Pd2Si (P-62m, #189), bound He–vacancy pair, with the vacancy on the Si site,, the lowest of the inequivalent Si sites, He next to 9 Pd by RPBE on rescaled r2SCAN geometries (remark: not checked against measurements) => binding energy of interstitial He to the vacancy (positive if they attract, without zero-point energy) 0.93 eV, binding energy of interstitial He to the vacancy (positive if they attract, with zero-point energy from r2SCAN) 0.94 eV
RuSi (Pm-3m, #221), bound He–vacancy pair, with the vacancy on the Si site,, He next to 8 Ru and 6 Si by RPBE on rescaled r2SCAN geometries (remark: not checked against measurements) => binding energy of interstitial He to the vacancy (positive if they attract, without zero-point energy) 4.36 eV, binding energy of interstitial He to the vacancy (positive if they attract, with zero-point energy from r2SCAN) 4.40 eV
IrAl (Pm-3m), He trapped at a vacancy of Ir, He next to 8 Al and 6 Ir by PBEsol on rescaled r2SCAN geometries (remark: not checked against measurements; the real crystal is probably full of vacancies, unlike this ideal one) => binding energy of interstitial He to the vacancy (positive if they attract, without zero-point energy) 4.25 eV, binding energy of interstitial He to the vacancy (positive if they attract, with zero-point energy from r2SCAN) 4.28 eV
Mo3Si (Pm-3n), He trapped at a vacancy of Si, He next to 2 Mo and 4 Si, one Mo atom moved from its own site to a site of Si by r2SCAN+rVV10 on rescaled r2SCAN geometries (remark: not checked against measurements) => binding energy of interstitial He to the vacancy (positive if they attract, without zero-point energy) 3.26 eV, binding energy of interstitial He to the vacancy (positive if they attract, with zero-point energy from r2SCAN) 3.27 eV